r2SCAN+rVV10 on r2SCAN geometries gives the recoil ejection of Cl from the surface of Si(100)-(2×1):H surface (one H per dimer atom) after substitution of Cl for H at 5.1 sites/nm² (kick along the outward normal to the Cl atom, which has 1 Cl-Si bond to the surface and is outermost, 1.18 nm² cell at 0 K) (remark: the same calculation in r2SCAN missed its lab check on differences between elements' cohesive energies) a vertical dissociation energy for removing a neutral chlorine atom at fixed geometry of 4.21 eV.
r2SCAN+rVV10 on r2SCAN geometries predicts that the recoil ejection of SiH2 from the surface of hydrogen-terminated Si0.5Ge0.5 (100)-(2×1) with singly capped dimer atoms, modified by adding 0.8 × 10¹⁴ cm⁻² of HCl (kick along the outward normal to the group SiH2 as a whole, which has 2 Si-Si bonds to the surface and whose Si lies 1.84 Å below the highest atom, 1.22 nm² cell at 0 K) (remark: not checked against measurements) has a neutral SiH2 removal energy at frozen geometry of 5.32 eV.
HSE06 on r2SCAN geometries predicts that the recoil ejection of Si from the surface of rearranged amorphous Si3N4 with NH2 and NH groups (kick along the outward normal to the Si atom, which has 4 Si-N bonds to the surface and lies 3.29 Å below the highest atom, 1.16 nm² cell at 0 K) (remark: not checked against measurements; a learned potential made the glass) has a vertical dissociation energy for removing a neutral silicon atom at fixed geometry of 15.23 eV.
r²SCAN predicts that the recoil ejection of Cl from the surface of Cl-modified Cu(100) (1.0 Cl nm⁻² added to the bare surface) (kick along the outward normal to the Cl atom, which has 4 Cl-Cu bonds to the surface and is outermost, 1.01 nm² cell at 0 K) (remark: this method missed its lab check on differences between elements' cohesive energies) has a vertical dissociation energy for removing a neutral chlorine atom at fixed geometry of 3.60 eV.